Calculated properties

VTaNbC3 (Cm) by DFT-PBE (remark: doubtful: it includes the strain energy of another functional's geometry) => total energy with respect to the C2/m configuration with 67% unlike-atom pairs 0.124 meV/atom
SnTiZr2S8 (C2/c, #15) by DFT-PBE => total energy with respect to the C2/m configuration with 67% unlike-atom pairs -2.579 meV/atom